Calculated properties

Within r2SCAN+rVV10, BaYCuS3 (Cmcm) is found to have a calculated band gap of 1.37 eV.

Within hybrid DFT (HSE06), CuTe2I (P21/c) is found to have a calculated band gap of 1.46 eV. Measurements on it find an optical gap of 1.2 eV (single crystal, 298 K, spectral reflectance).

wurtzite cadmium sulphide (P63mc) was studied in r2SCANh, where its calculated band gap equals 2.22 eV. In experiments on it, the band gap is 2.42 eV (wurtzite, at Γ).

Within hybrid DFT (HSE06), Li2Ge2Se5 (C2) is found to have a calculated band gap of 2.51 eV.

ordered KI0.5Cl0.5 (P4/mmm) was studied in hybrid DFT (HSE06), where its calculated band gap equals 4.18 eV.

Within hybrid DFT (HSE06), Li2MgS2 (P-3m1) is found to have a calculated band gap of 4.63 eV.

Within DFT (r2SCAN), bismuth fluoride (P-3m1) is found to have a calculated band gap of 4.70 eV.

Tl2TiO3 (Pnma) was studied in DFT (r2SCAN), where its calculated band gap equals 2.36 eV.

cesium nitrate (P63mc) was studied in r2SCAN+rVV10, where its calculated band gap equals 3.63 eV.

Li8Fe3Pd9 (R-3m) was studied in DFT (r2SCAN), where its calculated band gap equals 0.00 eV.

Within DD-r2SCANH with spin-orbit coupling, Fr2GeH6 (Fm-3m) is found to have a calculated band gap of 3.58 eV.

Within DFT (r2SCAN), AgBiCr2O6 (R3) is found to have a calculated band gap of 0.00 eV.